Formula  Case  Theory  Surface energy per unit area [J m-2]
B20 chromium monosilicide(001)  6.9 Å film  PET-OMat-S (machine-learned potential)  2.2